Simulation summary

At the PBEsol+DMFT level, Mn$_{2}$S$_{3}$ [R$\bar{3}$c] (pressurized to 6 GPa) shows a computed band gap E$_{g}$ of 0.0 eV.
At the M05-2X level, ordered Cd$_{0.5}$Zn$_{0.5}$Te [Pna2$_{1}$] shows a computed band gap E$_{g}$ of 4.3 eV.
At the r²SCAN+rVV10 level, BaMg$_{6}$Cu$_{2}$Au$_{2}$ [Amm2] shows a computed band gap E$_{g}$ of 0.0 eV.
At the AK13 level, PbGe$_{2}$SSe$_{2}$ [Imm2] (pressurized to 4 GPa) shows a computed band gap E$_{g}$ of 0.7 eV.
At the HSEsol level, Zr$_{2}$TiV$_{6}$Mn$_{3}$ [Immm] (-0.5% strain applied along the [001] axis) shows a computed band gap E$_{g}$ of 0.0 eV.
According to r2SCAN, Lu$_{4}$CS$_{3}$ [Cmmm] has a computed band gap E$_{g}$ of 0.0 eV.
According to HSE12, NbRu$_{2}$In [Fm$\bar{3}$m] (remark: doubtful) has a computed band gap E$_{g}$ of 0.4 eV.
According to PBEsol, RhCo$_{2}$Ni$_{9}$ [P4/mmm] has a computed band gap E$_{g}$ of 0.0 eV.